PdCs2S2(010) surface (Immm, orthorhombic), 18.4 Å film by PBEsol -> valence band maximum below the vacuum level 3.74 eV
Cs2Te3 (Immm), (100) surface, 4.4 Å film by HSE06 -> valence band maximum below the vacuum level 3.90 eV
RhCoLa2O6(11-20) surface (R-3, rhombohedral), 5.6 Å film by r²SCAN -> valence band maximum below the vacuum level 4.89 eV
Ra2TeH2(101) surface (I4/mmm, tetragonal), 12.7 Å film by r²SCAN -> valence band maximum below the vacuum level 2.73 eV
Al4GaN2As3(11-20) surface (R3m, rhombohedral), 3.7 Å film by HSE06 (remark: doubtful: the cells may differ in a second way, such as a distortion that only some of them made, so their differences needn't come from the stated change) -> valence band maximum below the vacuum level 5.89 eV
Sn2BaTe3(010) surface (C2/c, monoclinic), 9.9 Å film by PBEsol -> valence band maximum below the vacuum level 4.14 eV
AgF2(010) surface (Pbcn, orthorhombic), 5.3 Å film by PBEsol -> valence band maximum below the vacuum level 7.54 eV
FeCd4OSe4(100) surface (I-4, tetragonal), 18.1 Å film by HSE06 -> valence band maximum below the vacuum level 6.12 eV
InCdAgSe3(010) surface (Cm, monoclinic), 10.7 Å film by vdW-DF3-opt2 -> valence band maximum below the vacuum level 5.67 eV
LiAuS2 (C2/m), (010) surface, 12.4 Å film by HSEsol -> valence band maximum below the vacuum level 5.17 eV
Ca2AuO2Br (R-3m), (11-20) surface, 9.4 Å film by PBEsol -> valence band maximum below the vacuum level 4.20 eV
ZnBeSe2, thin (010)-oriented layer, about 8 Å thick ({110} on the underlying cubic axes) by HSE12s -> valence band maximum below the vacuum level 6.31 eV
CdZn2S2Se (R3m), (11-20) surface, 5.9 Å film by r2SCAN+D4 -> valence band maximum below the vacuum level 6.18 eV
ZnCd2Se3(110) surface (Cmc21, orthorhombic), 4.1 Å film by r²SCAN -> valence band maximum below the vacuum level 6.19 eV
InP, thin (100)-oriented layer, about 14 Å thick by r²SCAN -> valence band maximum below the vacuum level 5.49 eV
SrS2 (C2/c), (010) surface, 4.5 Å film by r2SCAN+rVV10 -> valence band maximum below the vacuum level 5.19 eV
PbSbO2I(100) surface (Cmcm, orthorhombic), 8.6 Å film by HISS -> valence band maximum below the vacuum level 6.76 eV
WBaN3(010) surface (C2/m, monoclinic), 3.9 Å film by HSE06 -> valence band maximum below the vacuum level 3.20 eV
K2OsBr6 (C2/m), (110) surface, 5.9 Å film by mBEEF -> valence band maximum below the vacuum level 5.78 eV
HBiSe2O6 (Cc, monoclinic), two-dimensional crystal, 2 layers by r2SCAN+D3(BJ) (remark: doubtful) -> valence band maximum below the vacuum level 6.13 eV
CuGdO2(11-20) surface (R-3m, rhombohedral), 5.4 Å film by PBEsol -> valence band maximum below the vacuum level 3.32 eV
LiSb3O4Cl2(110) surface (Amm2, orthorhombic), 5.6 Å film by PBEsol+D3 (remark: doubtful: the cell's symmetry or starting geometry may have kept it from a lower structure) -> valence band maximum below the vacuum level 5.08 eV
PbHfO3 (R-3), (11-20) surface, 8.5 Å film by HSE12s -> valence band maximum below the vacuum level 6.92 eV
InSe2, sheet by r2SCAN+D3(BJ)-ATM -> valence band maximum below the vacuum level 5.88 eV
UO2Cl, two-dimensional crystal by TASK -> valence band maximum below the vacuum level 5.90 eV
K2MgH4 (I4/mmm), (100) surface, 10.0 Å film by TASK -> valence band maximum below the vacuum level 3.69 eV
Zn2MgP2, thin (11-20)-oriented layer, about 8 Å thick (on the ordered crystal's own axes) by r²SCAN -> valence band maximum below the vacuum level 4.80 eV
α-cristobalite GeO2(101) surface (P41212, tetragonal), 12.3 Å film by HSE06 -> valence band maximum below the vacuum level 9.65 eV
TaMg2N3(110) surface (C2/c, monoclinic), 5.0 Å film by BLYP -> valence band maximum below the vacuum level 4.26 eV
Li2S(11-20) surface (P63/mmc, hexagonal), 5.8 Å film by LDA -> valence band maximum below the vacuum level 5.21 eV
PbCs2SbH(010) surface (P21/m, monoclinic), 13.9 Å film by HSE06 (remark: doubtful: the run may have ended in a false, metastable or unconverged electronic or spin state) -> valence band maximum below the vacuum level 3.06 eV
AsP3 (Cm, monoclinic), two-dimensional crystal, 3 layers by r2SCAN+rVV10 (remark: doubtful) -> valence band maximum below the vacuum level 5.72 eV